DFT results

| formula | symmetry | system | functional | remark | result | measured |
|---|---|---|---|---|---|---|
| hexagonal close-packed Ti | - | - | DFT-PBE | - | electronic density of states near the Fermi level (within about 0.2 eV) 1.093 states/eV per atom; avg. Fermi velocity v<sub>F</sub> 2.715 10⁵ m/s | - |
| monoclinic GaIn<sub>5</sub>S<sub>2</sub>Se<sub>4</sub> | Cm | 2D form, 2L | r2SCAN+D3(BJ) | - | EA 4.48 eV | - |
| monoclinic FePTe<sub>3</sub> | C2/m | 2D form, 1L | PET-OMat-S (machine-learned potential) | doubtful: it includes the strain energy of another functional's geometry | formation energy from the elements 0.02 eV atom⁻¹ | - |
| MoSSe | - | As at the S position in a sheet, 14.3% As-doped | PW91 | doubtful: the moment doesn't fit the electron count, so bands are partly filled on this k-mesh | total spin moment per cell 0.559 Bohr magnetons; largest atomic spin magnetic moment 0.071 Bohr magnetons | - |
| Mo2GaC MAX phase | P63/mmc | neutral Ga vacancy, 32-atom cell | DFT-PBE | - | electronic density of states near the Fermi level (within about 0.4 eV) 0.581 states/eV per atom | - |
| cubic ordered Al<sub>0.75</sub>In<sub>0.25</sub>Sb | P-43m | - | DFT-PBE | - | bulk modulus 46 GPa | - |
| AlGa5As6 | Cm | (010) surface, 18.3 Å film | DFT (LDA) | - | computed band gap 0.67 eV | - |
| hexagonal SeZn | - | (10-10)-oriented surface, thickness t = 3.4 Å | HSE06@PBE | - | computed band gap 3.30 eV | bulk SeZn (wurtzite, P63mc): band gap = 2.8 eV |
| tetragonal Mg<sub>2</sub>N<sub>4</sub>SiSn | I-4 | neutral Sn vacancy, 32-atom host supercell | revTPSS | doubtful | computed maximum bandgap in the neighbourhood of the Fermi energy 0.535 eV | - |
| CdCl2-type Br<sub>2</sub>Cd | R-3m | 2D form, 2L | PBE+D3(BJ) | - | ionisation energy 7.20 eV | - |
| TlGaTeS | R3m | - | PBE+D3(BJ) | - | computed band gap 0.00 eV | - |
| Hg<sub>2</sub>SSb<sub>2</sub>Se<sub>5</sub> | - | 2D form | GLLB-SC | - | electron effective mass m* 0.22 m₀ | - |
| Ga2PAs | Cm | - | GFN1-xTB (tight binding) | - | V/N 23.2 Å³/atom | - |
| MnP-type NiSi | Pnma | (001)-oriented surface, thickness t = 11.2 Å | DFT-PBEsol | doubtful: it includes the strain energy of another functional's geometry | surface energy per unit area 2.08 J/m^2 | - |
| rhombohedral ordered Ba<sub>0.5</sub>Sr<sub>0.5</sub>F<sub>2</sub> | R-3m | - | DFT-PBE | without LO-TO splitting | highest Γ-point phonon frequency 289 cm-1 | - |
| ZrSSe | C2/m | sheet, 2 layers | rev-vdW-DF2 | - | electron effective mass m* 0.54 m₀ | - |
| c-BN | - | (110)-oriented surface, thickness t = 9.0 Å | DFT-PBE | - | ionisation energy 6.65 eV | - |
| Ga4Al4As3Sb5 | P1 | neutral Ga vacancy (site 2 of 4), 32-atom cell, from the pure elements | DFT-PBEsol | doubtful: it includes the strain energy of another functional's geometry | ΔE<sub>f</sub> 2.55 eV | - |
| orthorhombic AgCuO | Cmme | - | DFT-HSE06 | doubtful: it includes the strain energy of another functional's geometry | enthalpy of mixing ΔH<sub>mix</sub> from the Pn-3m end members Cu<sub>2</sub>O and Ag<sub>2</sub>O -26.98 meV per atom | - |
| MgCu2GeTe4 | I-4 | neutral Li interstitial, 32-atom cell, from the pure elements | PET-OMAD-S+D3(BJ) (machine-learned potential) | - | ΔE<sub>f</sub> -1.06 eV | - |
| trigonal Br<sub>3</sub>Cs<sub>2</sub>Na | P-3m1 | (11-20)-oriented surface, thickness t = 9.5 Å | DFT-PBEsol | - | ionisation energy 5.53 eV | - |
| BiIn | - | (110) surface slab, thickness ≈ 10 Å, P substituted for the outermost Bi | DFT-HSE06 | - | computed band gap 0.29 eV | - |
| PdNiSi2 | Pmc21 | (110) surface, 8.8 Å film | DFT-PBEsol | - | mean NN distance 2.299 Å; separation of the film's two opposite outermost atomic planes 7.432 Å; shortest nearest-neighbor distance 2.229 Å | - |
| HfSSe | - | neutral Se vacancy in a sheet, 36-atom host supercell | DFT-HSE06 | doubtful: the step to a band edge, which was taken from another method's bands, may not hold here | EA 4.66 eV | - |
| hexagonal CInNbTi | P-6m2 | N at the C position, 1 of 8 replaced | DFT-r2SCAN | doubtful: it includes the strain energy of another functional's geometry | substitution energy E<sub>sub</sub> -1.24 eV | - |
| tetragonal As<sub>2</sub>Ga<sub>3</sub>Sb | I-4m2 | (100)-oriented surface, thickness t = 8.4 Å | DFT-PBE | - | ionisation energy 4.70 eV | - |
| rhombohedral ordered Ge<sub>0.375</sub>Si<sub>0.625</sub> | R3m | C at the Ge position (site 5 of 6), 1 of 18 replaced | DFT-PBEsol | - | lattice constant a 3.877 Å; c-axis lattice parameter 75.90 Å; ⟨d⟩ from the doped site to its 4 NNs 2.067 Å; per-atom volume change ΔV/V<sub>0</sub> -2.479 % | - |
| hexagonal GeMn<sub>3</sub> | P6<sub>3</sub>/mmc | Ga at the Ge position, 1 of 6 replaced | DFT-PBE | doubtful | substitution energy E<sub>sub</sub> 0.33 eV | - |
| trigonal HfOTe | P3m1 | N at the O position, 16.7% N-doped | DFT-r2SCAN | - | lattice constant a 3.526 Å; c-axis lattice parameter 5.850 Å; ⟨d⟩ from the doped site to its 3 NNs 2.088 Å; per-atom volume change ΔV/V<sub>0</sub> 1.676 % | - |
| rhombohedral ordered CdSe<sub>0.2</sub>Te<sub>0.8</sub> | R3m | Bi at the Te position (site 1 of 4), 1 of 16 replaced | PET-OMat-S (machine-learned potential) | - | substitution energy E<sub>sub</sub> 1.68 eV | - |
| orthorhombic O<sub>8</sub>Sn<sub>3</sub>W | Immm | - | DFT-PBEsol | - | formation energy from the elements -1.74 eV atom⁻¹ | - |
| tetragonal AlIn<sub>2</sub>Sb<sub>3</sub> | I-4m2 | neutral Sb-on-In antisite defect, 30-atom host supercell | DFT-PBEsol | - | avg. 1NN radial relaxation around the defect (+ outward, − inward) 0.136 Å; max. displacement of host atoms 0.143 Å | - |